Simulation summary

| compound | space group | method | remark | top zone-centre optical mode [cm-1] |
|---|---|---|---|---|
| Ag7Cu3 | Amm2 | EAM (force field) | without LO-TO splitting | 209 |
| TiNb2Zn6 | P6/mmm, no. 191 | PET-OMat-S (machine-learned potential) | without LO-TO splitting | 257 |